Calculated properties

ωB97M-V//r2SCAN+rVV10 run on SiO2(101) surface (α-cristobalite) bearing 4.9 OH/nm² as single silanols, reaction O-AlMe2* + NH3 → O-AlMe(NH2)* + CH4 (co-reactant's ligand exchange; following O-H* + AlMe3 → O-AlMe2* + CH4; the grafted Al is bonded to one O and one OH of the surface), 1.63 nm² supercell (remark: not checked against measurements) finished: precursor-state adsorption energy before reaction (negative = bound) = -0.96 eV, reaction energy ΔE, separated reactants → separated products, at the most favorable site found = -1.14 eV, reaction energy ΔE, separated reactants → adsorbed products (before desorption) = -0.56 eV
r2SCAN+rVV10 run on hydrogen-terminated silicon (111) with one Si-H bond per top-layer atom, etch step (*Si)SiH2Cl + HCl(g) → *SiH + SiH2Cl2(g) (HCl breaking the last Si-Si back bond), cell area 1.15 nm² (remark: not checked against measurements) finished: adsorption energy of the pre-reaction complex (negative if exothermic) = -0.21 eV, relative energy of the separated products (separated reactants = 0) = -0.65 eV, energy of the adsorbed products relative to the separated reactants = -0.85 eV, desorption energy E_des of the volatile product = 0.20 eV
RPBE//r2SCAN+rVV10 run on H-covered Si(001)-2×1, reaction SiCl2(g) + H* → SiHCl2* (insertion in a surface bond) at a surface Ge atom next to Ge, 2.36 nm² cell (remark: not checked against measurements) finished: precursor-state adsorption energy before reaction (negative = bound) = 0.21 eV, energy change on going from the separated reactants to the product = -1.22 eV
r2SCAN+rVV10 run on otherwise H-covered Ge(110), reaction SiCl4(g) → SiCl3* + Cl* (dissociative adsorption) at two bonded surface atoms (bare Ge and bare Ge), 1.36 nm² cell (remark: not checked against measurements) finished: precursor-state adsorption energy before reaction (negative = bound) = -0.36 eV, energy change on going from the separated reactants to the product = -1.50 eV
RPBE//r2SCAN+rVV10 run on β-Si3N4(0001) terminated with 6.0 NH2 and 6.0 NH groups per nm², reaction N-SiH2(NEt2)* + N → N-SiH(NEt2)* + NH (hydrogen abstraction by a radical; following N-H* + SiH2(NEt2)2 → N-SiH2(NEt2)* + HNEt2; the grafted Si is bonded to one NH of the surface), cell area 1.50 nm² (remark: not checked against measurements; no other adsorption site was searched) finished: energy of adsorption of the unreacted species (exothermic taken as negative) = 0.08 eV